Compound; System; Theory; Remark; E_seg at the most favorable segregation site, relative to a substitutional site in bulk Ir (negative if bound) [eV]
fcc Ir Σ9 (221)[1-10] symmetrical tilt grain boundary with Th impurity; one solute atom per 0.89 nm²; PBEsol; the same calculation in r2SCAN missed its lab check; -2.29